When a kink on the close-packed B-type step (triangular microfacet) on the (111) surface of Cu in Fm-3m, cubic (calculated on vicinal (13 15 7) with 7.3 Å wide terraces and a kink–kink distance of 8.8 Å, no reconstruction) is calculated with GGA-PBEsol (remark: the same calculation in r2SCAN+rVV10 missed its lab check; not converged with the slab's thickness or the k-mesh), the estimated mean separation of thermally excited kinks (25 °C, independent-kink approximation) is 48 nm.